At the HSE level, the neutral V(Au) defect in Ag1 Au1 Mg2 [P4/mmm, tetragonal] (32-atom cell, from the pure elements) (remark: doubtful: it includes the strain energy of another functional's geometry) shows an E_form of 1.31 eV.
At the HSE level, a neutral vanadium-on-Sc antisite in B8 Sc1 V3 [P6/mmm, hexagonal] (48-atom cell, from the pure elements) (remark: doubtful: it includes the strain energy of another functional's geometry) shows an E_form of 1.16 eV.
According to HSE, a neutral Zr vacancy (site 3 of 4) in Sr4Zr4O11 [P1] (38-atom cell, from the pure elements) has an E_form of 1.68 eV.
At the GGA-PBEsol level, the neutral V(Ta) defect in Cr4 Ta1 W1 [F-43m, cubic] (24-atom cell, from the pure elements) shows an E_form of 4.06 eV.
At the PET-OMAD-S (machine-learned potential) level, the neutral Cu(Ru) defect in Al4 Cu3 Ru1 [P4/mmm, tetragonal] (32-atom cell, from the pure elements) shows an E_form of 1.02 eV.
At the HSE level, the neutral v(Hf) defect (site 2 of 2) in C5 Hf4 V1 [R-3m, rhombohedral] (30-atom cell, from the pure elements) (remark: doubtful: it includes the strain energy of another functional's geometry) shows an E_form of 9.01 eV.
According to HSE, the neutral Sr(i) defect in O6 Rh2 Sr1 [P-31m, trigonal] (27-atom cell, from the pure elements) (remark: doubtful: it includes the strain energy of another functional's geometry) has an E_form of -5.23 eV.
At the optB86b-vdW level, the neutral V(Ag) defect in Ag1 Ca1 In1 Y1 [F-43m, cubic] (32-atom cell, from the pure elements) (remark: doubtful: it includes the strain energy of another functional's geometry) shows an E_form of 1.23 eV.
At the r²SCAN+rVV10 level, the neutral V(S) defect (site 3 of 8) in Be1 Pb1 S8 Zn6 [Cm, monoclinic] (32-atom cell, from the pure elements) shows an E_form of 2.07 eV.
According to MACE-MPA-0 (machine-learned potential), the neutral V(Cu) defect (9-fold site) in Al1 Cu3 La3 [P2_1/m, monoclinic] (28-atom cell, from the pure elements) has an E_form of 0.80 eV.
At the MACE-MPA-0 (machine-learned potential) level, the neutral Li(i) defect in C6 Ge1 Si6 Sn1 [Cm, monoclinic] (42-atom cell, from the pure elements) shows an E_form of 0.94 eV.
According to GGA-PBEsol, the neutral Ge(Si) defect (site 2 of 3) in Co2 Ge5 Ni2 Si3 [Cm, monoclinic] (36-atom cell, from the pure elements) has an E_form of 0.28 eV.
According to MS0, a neutral Rh-on-Zr antisite in MgZrRhNi [F-43m] (32-atom cell, from the pure elements) has an E_form of 1.79 eV.
At the GGA-PBEsol level, the neutral V(Cd) defect (site 4 of 5) in Cd5 S4 Te2 Zn1 [P3m1, trigonal] (36-atom cell, from the pure elements) shows an E_form of 1.12 eV.
At the MACE-MPA-0 (machine-learned potential) level, the neutral Ti(Ni) defect in Al2 Ni1 Ti1 [P4/mmm, tetragonal] (32-atom cell, from the pure elements) shows an E_form of 1.80 eV.
At the WC level, the neutral Sb(P) defect (site 1 of 5) in In8 P5 Sb3 [Cm, monoclinic] (32-atom cell, from the pure elements) (remark: doubtful: it includes the strain energy of another functional's geometry) shows an E_form of 0.45 eV.